Calculated properties

HISS gives amorphous In-Mg-Zn-O (In:Mg:Zn = 3:1:2) (remark: a learned potential made the glass; larger cells give narrower gaps) a computed E_g with tail states of 2.98 eV.